Simulation summary

Q: What does HSE06 on r2SCAN geometries give for a Ga atom (bonded to 4 O; 3.73 Å from the defect) at an O vacancy (charge +2; the missing O was bonded to 2 Ga and 1 Zn; nearest metals Ga at 1.8 Å, Zn at 2.3 Å, Ga at 2.4 Å, Ga at 3.1 Å and Ga at 3.1 Å) in amorphous GaZnO_x (Ga/Zn = 2/1) (remark: such values missed their lab check; a learned potential made the glass)?
A: The ⁷¹Ga QCC (C_Q) is -16.9 MHz.

Q: What does HSE06 on r2SCAN geometries give for a Ga atom (bonded to 5 O; 3.23 Å from the defect) at interstitial H (charge -1; as H on metal; nearest metals Ga at 1.6 Å, Ga at 1.7 Å, Ga at 2.8 Å, Ga at 3.0 Å and Ga at 3.1 Å) in amorphous GaZnO_x (Ga/Zn = 5/1) (remark: such values missed their lab check; a learned potential made the glass; usually not the lowest form at this charge)?
A: The ⁷¹Ga QCC (C_Q) is 15.4 MHz.

Task: estimate the HSE06 on r2SCAN geometries result for a Ga atom (bonded to 4 O at 1.84 to 1.90 Å) in amorphous In-Ga oxide (In:Ga = 1:2) (defect-free, quenched sample 6) (remark: such values missed their lab check; a learned potential made the glass).
Answer: ⁷¹Ga QCC (C_Q) 13.2 MHz

Q: What does LAK on r2SCAN geometries give for a Ga atom (bonded to 4 O; to 5 O without the defect; 2.72 Å from the defect) at interstitial H (charge +1; as a hydroxyl; nearest metals Ga at 2.3 Å, Ga at 2.5 Å, Ga at 2.6 Å, Ga at 2.7 Å and Ga at 2.9 Å) in amorphous InGaO_x (In/Ga = 1/5) (remark: such values missed their lab check; a learned potential made the glass; the sign means little, as η is near 1)?
A: The ⁷¹Ga QCC (C_Q) is 21.3 MHz.